compound & symmetry & case & method & remark & result \\
\hline
Ba-Mg compound Ba5Mg & C2/m & - & PET-OMat-S (machine-learned potential) & - & atomic volume 56.7 Å^3/atom \\
La6IrRhO14 & C2/m & - & DFT-HSE06 & doubtful & enthalpy of mixing ΔH_mix from the Cmcm end members La3IrO7 and La3RhO7 -14.71 meV atom⁻¹ \\
Mo-Ru-Ni compound MoRu2Ni2 & I4mm & (1 1 0)-oriented surface, d_slab = 7.4 Å & DFT-r2SCAN & - & density of states within about 0.2 eV of the Fermi energy 1.373 states/eV per atom \\
SrCuNiF6 (strontium copper nickel fluoride) & C2 & (1 0 0)-oriented surface, d_slab = 8.1 Å & DFT-HSE06 & - & ⟨d_NN⟩ 1.967 angstrom; z_max − z_min of the slab's atomic positions 7.132 angstrom; minimum nearest-neighbour distance 1.859 angstrom \\